Compound	Space group	Case	Theory	Result
Zn$_3$RhLa$_2$	Pmm2	Cu incorporated on the Rh sublattice, 1 out of 4	r2SCAN	cell length a 3.902 Å; b 4.512 Å; c lattice constant 7.645 Å; avg. dopant–NN distance (3 neighbors) 2.546 Å; volume change per atom -0.388 %
AlAgCo$_2$(11$\bar{2}$0) surface	P3m1	5.4 Å thin film	PBEsol+DMFT	largest lasting magnetic moment of any d shell in the paramagnetic regime 1.603 μ_B; largest instantaneous d-shell magnetic moment 1.869 μ_B; QP mass enhancement 3.756
Sn$_2$Ni$_3$Sb$_2$	P1	neutral Ni antisite on the Sb site (5-fold site), simulation box of 35 atoms	HSE06	DOS within ~0.4 eV of E$_F$ 0.318 states/eV per atom
Cu$_3$Ni$_3$Mn$_2$	R32	-	r2SCAN	cell length a 6.763 Å; c lattice constant 7.285 Å; crystallographic density D$_x$ 8.229 g/cm3; nearest-neighbor distance averaged over all atoms 2.380 Å; average distance d$_{avg}$ from Mn to the 12 nearest atoms 2.590 Å
Ni$_2$PtCo$_3$(11$\bar{2}$0) surface	P3m1	7.7 Å thin film	HSEsol	net spin moment 1.34 Bohr magnetons per atom
RbKAgP	Amm2	Ba substituting for Rb, 1 in 8	HSE06	calculated largest energy gap near the Fermi level 1.672 eV; calculated HOMO-LUMO gap 0.000 eV
P2S5	C2/c	Cl substituting for S (site 2 of 3), 1 in 40	HSE06+D3	calculated largest energy gap near the Fermi level 1.459 eV; calculated HOMO-LUMO gap 1.459 eV; net spin magnetisation per cell 1 μ_B; largest atomic spin magnetic moment 0.227 μ_B
Ti$_4$SiC$_2$S(11$\bar{2}$0) surface	P$\bar{6}$m2	4.6 Å thin film	PBEsol+DMFT	largest lasting magnetic moment of any d shell in the paramagnetic regime 0.140 μ_B; largest instantaneous d-shell magnetic moment 1.581 μ_B; QP mass enhancement 1.157
CaAg2TeSe4	Imma	(110) surface, 14.1 Å film	PBEsol	surface energy 0.30 J/m2
YScCu2Ga2	P-3m1	-	HSE12	DOS within ~0.2 eV of E$_F$ 0.274 states/eV per atom
Hg$_2$SiS$_4$(101) surface	I$\bar{4}$2m	15.1 Å thin film	r2SCAN-L	electron affinity χ 4.62 eV
RuLa$_2$Ca	C2/m	neutral Ru antisite on the La site (3-fold site), 24 atoms per supercell, pure elements as reference	PET-OMat-S (machine-learned potential)	formation energy E$_f$ 2.11 eV